DFT results

Compound; Space group; System; Theory; Remark; Result
Nb3VS6; P6322; (0001) surface; DFT-r2SCAN; on (0001), N next to V, H to S; "r2SCAN activation energy for dissociation of adsorbed NH3 1.04 eV; r2SCAN energy of NH3 fragments coadsorbed on neighboring sites -0.85 eV; transition-state (TS) energy for NH3 splitting at the r2SCAN level -0.484 eV"
Ni2Se; Cmcm, #63; (010) face; DFT-r2SCAN; on (010), nearest to Se; "r2SCAN activation energy for dissociation of adsorbed NH3 3.27 eV; dissociative adsorption barrier of gas-phase NH3 (r2SCAN) 3.17 eV; transition-state (TS) energy for NH3 splitting at the r2SCAN level 3.17 eV"
Ca2Ga4La; Immm, #71; (001) face; DFT-r2SCAN; on (001), N next to Ca, H to Ca and Ga; "r2SCAN activation energy for dissociation of adsorbed NH3 0.91 eV; dissociative adsorption barrier of gas-phase NH3 (r2SCAN) 0.17 eV; transition-state (TS) energy for NH3 splitting at the r2SCAN level 0.169 eV"
C15 Fe2Hf; Fd-3m, #227; (311) face; DFT-r2SCAN; on (311), N next to Hf, H to Fe and Hf; "r2SCAN activation energy for dissociation of adsorbed NH3 0.71 eV; transition-state (TS) energy for NH3 splitting at the r2SCAN level -0.591 eV"